Computed values

With HSE06 ΔSCF on r2SCAN+rVV10 geometries, we obtain for a surface Hf atom (bonded to 6 O; 1.7 Å below the adsorbate-free surface's top heavy atom) beside reacted Sn(NMe2)4 (turned into C8H25N4Sn (with H from the slab, on Hf and N)) on aminated monoclinic HfO2(001) (bridging NH2: 3.8 nm⁻², bridging OH: 3.8 nm⁻²) (surface concentration Γ = 0.95 nm⁻²) (remark: its lab check passed, but had no case like this; the surface is metastable, as it has a lower form; its calibration, in a metal, may not carry over; other products may be lower; less sure for a transition metal in a compound) a Hf 4f7/2 core ionization energy (relative to the vacuum level of the surface with no adsorbate, calibrated using one experimental peak) of 20.35 eV.